When Mg₃Y₃ZnSi₂ (space group P6̄2m) is calculated with PET-OMat-S (machine-learned potential), the E_f is -0.54 eV atom⁻¹.
When Hf2ZrC2N (space group P-3m1) is calculated with r²SCAN+SOC (remark: doubtful: it includes the strain energy of another functional's geometry), the E_f is -1.43 eV atom⁻¹.
When Ta₇In (space group Cmmm) is calculated with hybrid DFT (HSE06), the E_f is -0.03 eV atom⁻¹.
When V₃Fe₂ (space group P4/mmm) is calculated with r²SCAN+rVV10 (remark: doubtful: it includes the strain energy of another functional's geometry), the E_f is -0.07 eV atom⁻¹.
We ran BEEF-vdW on TiIrCo4 (space group F-43m) (remark: doubtful: it includes the strain energy of another functional's geometry) and found that its E_f is -0.20 eV atom⁻¹.
When ordered PbS₀.₇₅Se₀.₂₅ (space group P2₁/m) is calculated with MS2 (remark: doubtful: it includes the strain energy of another functional's geometry), the E_f is -0.53 eV atom⁻¹.
When Ga₄B₂N₄AsP (space group Cm) is calculated with SevenNet-0 (machine-learned potential), the E_f is -0.26 eV atom⁻¹.
When Zn2GeO4 (space group R-3) is calculated with r²SCAN+D3(BJ), the E_f is -1.75 eV atom⁻¹.
We ran mBEEF on pyrite PdN₂ (remark: doubtful: it includes the strain energy of another functional's geometry) and found that its E_f is 0.47 eV atom⁻¹.
When CuIn (space group P6/mmm) is calculated with PET-OMAD-S (machine-learned potential), the E_f is -0.03 eV atom⁻¹.
We ran PBEsol+D3(BJ) on ordered ZnS₀.₂₅Se₀.₅Te₀.₂₅ (space group Amm2) (remark: doubtful: it includes the strain energy of another functional's geometry) and found that its E_f is -0.55 eV atom⁻¹.
We ran PET-OMat-S (machine-learned potential) on W₆S₈TeSe₃ (space group Cm) (remark: doubtful: it includes the strain energy of another functional's geometry) and found that its E_f is -0.66 eV atom⁻¹.